Computed values

Calculations on MgAgAu2 (space group I-4m2) with r2SCAN yield a compression modulus of 114 GPa.
With r2SCAN, we obtain for HfRh2Sn2 (space group #59) a compression modulus of 142 GPa.
With r2SCAN+rVV10, we obtain for monoclinic GeP (space group C2/m) a compression modulus of 34 GPa.
Calculations on La2PdAl4Ge2 (space group #139) with r2SCAN yield a compression modulus of 83 GPa.
Calculations on AgScP2S6 (space group #163) with r2SCAN+rVV10 yield a compression modulus of 31 GPa.
Calculations on SrZnF4 (space group #14) with r2SCAN yield a compression modulus of 77 GPa.
Calculations on Fe2BP3O12 (space group #176) with r2SCAN+U yield a compression modulus of 74 GPa.
Calculations on VMnNi4 (space group #12) with r2SCAN yield a compression modulus of 181 GPa.
With r2SCAN, we obtain for BaSr2(PO4)2 (space group #166) a compression modulus of 91 GPa.
Calculations on SrBiO3 (space group #14) with r2SCAN yield a compression modulus of 122 GPa.
Calculations on Fe4NiPt3 (space group #12) with r2SCAN yield a compression modulus of 210 GPa.
With r2SCAN, we obtain for La2Ru2B2C (space group #12) a compression modulus of 112 GPa.